| Crystal | Case | Method | E<sub>vac</sub> − E<sub>VBM</sub> [eV] |
|---|---|---|---|
| 1T-HfSe<sub>2</sub> | freestanding sheet, 2-layer-thick film | DFT (LDA) | 5.64 |